Simulation summary

Formula, Space group, Functional, Result
CoNi2Pt6, P-1, r²SCAN, states at Fermi level with spin-orbit coupling 0.99 per eV per atom; cohesive energy with spin-orbit coupling 5.04 eV/atom
YbCu4Ga8, I4/mmm, r²SCAN, nearest neighbours (Cu–Ga) 2.55 Å; nearest neighbours (Yb–Ga) 3.01 Å
KOH·H2O, P21/c, r2SCAN shifted to the HSE06 gap, refractive index at long wavelengths 1.50; electronic permittivity 2.24; refractive index at 589 nm 1.51; birefringence at long wavelengths 0.029; birefringence at 589 nm 0.030; Abbe number 73
Tl3MoCl7, Cm, r2SCAN+U+rVV10, net moment 0.00 μB/atom